Computed values

Pb₈S₅Se₃ (space group Cm, #8), Cm order with 50% unlike pairs
functional: HSE06
theoretical direct band gap: 0.866 eV

CaGe₂P₂ (space group R-3m, #166)
functional: HSE06
theoretical electronic band gap: 0.0 eV

Bi₂InO₄F (space group C2/m, #12), +0.8% biaxial strain in the (001) plane
functional: PBEsol
theoretical electronic band gap: 2.2 eV

SnPbAs2 (space group R3m), +1.2% shear strain between [11-20] and [1-100]
functional: HSE12
theoretical electronic band gap: 0.0 eV

NiAs-type IrSn, at 12 GPa
functional: sX-LDA
D(E) averaged from about 0.2 eV below to about 0.2 eV above EF: 0.277 states/eV per atom
mean carrier speed at the Fermi energy: 10.24 10⁵ m/s

Ba₄AsTe₂I (space group I4/mmm, #139)
functional: mBEEF
electron effective mass m*: 0.41 m_e

CaF2 (space group P63/mmc), at 8 GPa
functional: HSE06
lattice parameter a: 3.833 Å
unit-cell parameter c: 5.294 Å
ρ: 3.850 g cm⁻³
mean NN distance: 2.335 Å
minimum distance from F to its nearest neighbors: 2.213 Å
maximum first-shell bond length around fluorine: 2.647 Å
experiment: CaF2 (cubic, Fm-3m) at ambient pressure: density = 3.18 g/cm³ (293 K)

Ti-V compound TiV₅ (space group Cmmm, #65)
functional: HSE06
remark: without LO-TO splitting
highest Γ-point phonon frequency: 283 cm-1

K3AlF6 (space group I4/m)
functional: PET-MAD-S 1.6+D3(BJ) (machine-learned potential)
V/N: 15 Å3/atom

CaTiH4 (space group R-3m), on the lattice of SrTiH4
functional: HISS
bulk elastic modulus: 52 GPa

Bi₂YS₄Cl (space group C2/m, #12), on the lattice of Bi2InS4Cl
functional: r²SCAN
theoretical direct band gap: 2.525 eV

rock-salt thallium chloride (space group Fm-3m, #225), -1% biaxial strain in the (110) plane
functional: GW (G₀W₀@r2SCAN)
theoretical direct band gap: 3.672 eV
experiment: unstrained TlCl (CsCl structure, Pm-3m): smallest direct gap = 3.41 eV (4.2 K, X6+ to X6-)

magnesium zinc telluride MgZnTe₂ (space group P3m1, #156)
functional: MS2
remark: doubtful: it includes the strain energy of another functional's geometry
enthalpy of formation: -0.7 eV per atom

Sc₃SbIn₂F₁₄ (space group Imm2, #44)
functional: r²SCAN
remark: doubtful
electron effective mass m*: 4.00 m_e

Zr₃GeAs (space group Cmcm, #63)
functional: HSE06
remark: without LO-TO splitting
highest Γ-point phonon frequency: 341 cm-1

tungsten vanadium oxide WVO₄ (space group I4₁md, #109), +3% uniaxial strain along [100]
functional: TASK
D(E) averaged from about 0.4 eV below to about 0.4 eV above EF: 0.361 states/eV per atom